Simulation summary

| Formula | Space group | Case | Theory | Result |
|---|---|---|---|---|
| NaMgF3 | Cmcm | - | hybrid DFT (HSE06) | computed least direct gap 9.26 eV |
| CaMn2Ni3 | P6/mmm | - | DFT (r2SCAN) | density 5.95 g/cm³; cohesive energy 3.88 eV/atom; states at Fermi level 0.298 per eV per atom |
| YOsB | Pnma | ISPIN = 1 | DFT (r2SCAN) | formation energy -0.35 eV/atom |
| CsCaMoF5 | Pmmm | - | r²SCAN+U | largest atomic moment 2.12 μB; magnetisation 0.00 T; lead of parallel spins over the best other order -31 meV per magnetic atom |
| WReO4 | P21 | - | DFT (r2SCAN) | net magnetic moment 0.00 μB/atom |
| Tl4Pb3Se5 | R-3m | - | r²SCAN+rVV10 | volume 30.7 Å³/atom |
| quaternary Heusler TiFeCoAl | - | - | DFT-PBE | density 6.44 g/cm³; energy above competing phases -43 meV/atom; cohesive energy 5.24 eV/atom |
| ThOs2Be2 | I4/mmm | - | DFT-PBEsol | net magnetic moment 0.00 μB/atom |
| Ti3AlC | Pm-3m | - | DFT (r2SCAN) | density 4.19 g/cm³; energy above competing phases -10 meV/atom; cohesive energy 5.72 eV/atom; states at Fermi level 0.53 per eV per atom |
| YNi2B2C | I4/mmm | - | DFT-PBE | formation energy -0.52 eV/atom |
| CeNiIrH2 | P63/mmc | - | DFT (r2SCAN) | volume 13.0 Å³/atom |
| NaSi2Te2 | P-3m1 | - | the learned potential PET-MAD, at its own relaxed structure and not DFT's | volume in a learned potential, at its own relaxed structure 27.49 Å³ per atom; formation energy in a learned potential, at its own relaxed structures -0.202 eV per atom; energy above rivals in a learned potential, at its own relaxed structures 247 meV per atom |